Simulation summary

Cu in #225, surface step with line direction [1-10] on the (110) plane, unreconstructed, one layer high by r²SCAN+rVV10 on rescaled PBEsol geometries (remark: not checked against measurements; not converged with the slab's thickness or the k-mesh; not resolved from the numerical error) -> step-step repulsion strength A (energy per length A/w² at step spacing w) 90 meV Å